{"formula": "indium nitride InN", "case": "Hf_In center, in the q = +1 charge state", "xc": "r2SCAN", "interatomic separation r(Hf-N) for the 4 N atoms closest to Hf [Å]": 2.07, "longitudinal force constant ΦL(Hf–N) for the 4 N atoms nearest to Hf [eV/Å²]": 11.9}